wurtzite aluminium nitride (P6_3mc, hexagonal), hafnium-hydrogen pair (Hf_Al–H_i), charge +1, spin 1/2, about Cs symmetry, nucleus: Al with 4 N at 1.88 to 1.90 Å, 3.91 Å from the atom with the most spin, mean of 2 alike by HSE06 (remark: this charge is never the stable one; the sign means little, as η is near 1) → ²⁷Al nuclear quadrupole coupling constant (NQCC) 2.00 MHz, η_EFG 0.91